{"formula": "tetragonal Ga4In5Cs3", "sg": "I-4m2", "xc": "an optimally tuned hybrid (PBE-based, with a spin-orbit correction)", "calculated direct–fundamental bandgap difference (optimally tuned hybrid functional) [eV]": 0.21}
{"formula": "monoclinic Cu2P4S11", "sg": "C2", "xc": "an optimally tuned hybrid (PBE-based, with a spin-orbit correction)", "calculated direct–fundamental bandgap difference (optimally tuned hybrid functional) [eV]": 0.12}